Formula  System  Method  Remark  Result
amorphous SiO2 with 4.1 Si-CH3 per nm²  reaction Ru(tmm)(CO)3 → Ru(tmm)(CO)2* + CO (Ru(tmm)(CO)3 = tricarbonyl(trimethylenemethane)ruthenium), 1.45 nm² cell  HSE06-D3(BJ)//r2SCAN+rVV10  r2SCAN+rVV10 missed its lab check on barriers; may include the release of crowding strain; one patch of a glass that a learned potential made; the saddle may be that of another motion; the slab may have a lower form  reaction barrier from the adsorbed state 1.81 eV; ΔE‡ relative to the separated reactants 1.18 eV
Al adatom on CuAl(001) (C2/m, Al/Cu termination)  ideally truncated crystal, lowest-energy surface termination, cell angle beta of 125 degrees  DFT (r2SCAN)  not checked against measurements  Vineyard attempt frequency across [01̄0] 10 THz; size of the imaginary frequency along the reaction coordinate at the transition state, jump across [01̄0] 1.6 THz
Ga₂O₃ in the amorphous state  O atom (neighbours Ga at 1.83 Å (which has 4 O), Ga at 1.91 Å (5 O), Ga at 1.94 Å (5 O)), non-defective cell, melt-quench realization 3  r2SCAN ΔSCF  not checked against measurements; a learned potential made the glass  O 1s chemical shift in binding energy, referenced to the average of all O sites in the defect-free film -0.26 eV
MoO(NH₂)Cl₃(ad) → MoO(HCl)(NH)Cl₂(ad) step on the Mo/N termination of β-Mo₂N(001)  -  r2SCAN+rVV10//rev-vdW-DF2  the same calculation in rev-vdW-DF2 missed its lab check; only an estimate, as no saddle converged  activation energy from the adsorbed reactant 1.56 eV
gas-phase reaction InH2(SH) → InH + H2S  -  CCSD(T)//PBE0-D3(BJ)  not checked against measurements  ΔH‡ (298 K), one step 191.4 kJ mol⁻¹
Br-adsorbed Cu(111) (θ = 9.1 Br/nm², initially adsorbate-free surface)  reaction HBr(g) → Br(surface) + 1/2 H2(g), periodic surface cell, 0.66 nm² in area  rev-vdW-DF2//r2SCAN+rVV10  r2SCAN+rVV10 missed its lab check; a rebuilt layer, which a real surface needn't reach  avg. reaction energy, zero to current coverage -0.87 eV
hydroxylated (1̄11) surface of monoclinic HfO₂ with 2.3 terminal and 2.3 bridging OH groups per nm²  C atom (bonded to 2 O and C) of intact adsorbed tBuCOOH, surface coverage 0.76 nm⁻²  PBEsol ΔSCF on r2SCAN+rVV10 geometries  its lab check passed, but had no case like this; at best metastable, as a reacted form is lower; less sure, as electrons probably drifted into a level that the hole pulls down  binding energy E_b of the carbon 1s level with respect to the vacuum level of the surface without adsorbates (calibrated to one measured line) 293.71 eV
Y-doped wurtzite Al₀.₇₅Sc₀.₂₅N with Y on 4.17% of cation sites  fully relaxed, single Al₃₄Sc₁₂Y₂N₄₈ SQS  DFT (LDA)  the same calculation in r2SCAN+rVV10 missed its lab check  ε∞ (E ⊥ c) 5.30; high-frequency dielectric constant parallel to the c axis 5.53
amorphous In-Ga mixed oxide with a molar In-to-Ga ratio of 3:1  O atom (bonded to 1 In and 2 Ga; to 2 In and 2 Ga without the defect; 2.62 Å from the defect) at interstitial H (charge +1; as a hydroxyl; nearest metals Ga at 2.4 Å, In at 2.5 Å, Ga at 2.5 Å, In at 2.5 Å and In at 2.6 Å)  DFT (r2SCAN)  not checked against measurements; a learned potential made the glass; the structure isn't a minimum in HSE06; without the cell's charged background, about 0.2 eV higher per unit of positive charge; with the core hole its sign may differ  initial-state O 1s binding energy relative to the average for oxygen in the defect-free film 0.50 eV; initial-state O 1s core-level shift (CLS) from the same atom's binding energy in the pristine structure 0.03 eV
NH₂/H-terminated Si(100)-(2×1) (one of each per dimer, all NH₂ on the same side of the dimer row)  band of the symmetric N-H stretch of weakly hydrogen-bonded NH2 bonded to Si (one mode per cell) at the reacting site after the step N-H* + MoO2Cl2 → N-MoO2Cl* + HCl, computational cell 1.2 nm² in area  DFT (PBEsol)  the product may have lower forms  harmonic frequency 3379 1/cm
clean Ru(0001) surface  reaction Hf(NO3)4 → HfN4O12* (with its ring open) at a full inhibitor layer of aniline (bound by aniline → C6H6N* + ½ H2; 1.9 per nm²), less one molecule per cell,, A = 1.57 nm², P = 10 Pa  transition-state theory on r2SCAN+rVV10  not checked against measurements; from a constrained structure, not a true saddle; other bonds change too; with estimated vibrations  log10 of the rate constant of the reverse reaction in s⁻¹ at 250 °C -20.7
a-InGaZnO (In:Ga:Zn = 2:1:3)  H atom (neighbours Zn at 1.70 Å (which has 3 O), In at 2.02 Å (4 O), In at 2.32 Å (5 O); nearest O at 2.72 and 2.92 Å) at an O vacancy holding one H (charge 0; as H on metal; the missing O was bonded to 2 In and 1 Zn; nearest metals Zn at 1.8 Å, In at 2.1 Å, In at 2.3 Å, In at 3.4 Å and Zn at 3.4 Å)  LAK on r2SCAN geometries  a learned potential made the glass; it may ionize in a larger cell; this form is never the stable one in HSE06  s-orbital spin population in the atom's PAW sphere 0.023 electrons
gaseous TiMe  -  PBE0-D3(BJ)  -  relative energy of the broken-symmetry doublet (quartet = 0) 44.7 kJ mol⁻¹
Si₀.₅Ge₀.₅(100)-(2×1):Cl surface with one Cl bonded to each dimer atom  recoil ejection of GeCl from the surface, kick along the outward normal to the group GeCl as a whole, which has 2 Ge-Ge and 1 Ge-Si bonds to the surface and whose Ge lies 2.05 Å below the highest atom, 1.22 nm² cell at 0 K, one trajectory after a recoil of 7.011 eV  r2SCAN molecular dynamics  -  restoring force on the GeCl group at t = 171.98 fs 0.74 eV/Å; restoring force on the GeCl group at t = 215.7 fs 0.35 eV/Å
Y,Gd-codoped polar orthorhombic (Pca2_1) Hf₀.₅Zr₀.₅O₂ with Y on 3.12% and Gd on 3.12% of the cation sites and compensating vacancies on 1.56% of the O sites  unstressed, one Hf₁₅Zr₁₅YGdO₆₃ special quasi-random structure, single-domain, long axis labelled 1, positive 3 along the polarization relative to the fluorite parent phase  DFT (r2SCAN)  not checked against measurements  C44 85 GPa; C55 77 GPa; C66 113 GPa
amorphous In-Ga-Zn oxide (In:Ga:Zn = 10:1:1)  O atom (neighbours Zn at 1.92 Å (which has 4 O), In at 2.07 Å (6 O), In at 2.11 Å (6 O)), defect-free, quenched sample 3, 1 eV broadening, energy scale calibrated to ZnO's measured peak  LAK with a full core hole on r2SCAN geometries  not checked against measurements; a learned potential made the glass  cross section at the 1st of 3 maxima in the O K-edge NEXAFS spectrum 0.77 Mb; σ_peak (O K-edge, 2nd of 3 peaks) 0.58 Mb; σ_abs at the 3rd of 3 O K-edge peaks 0.86 Mb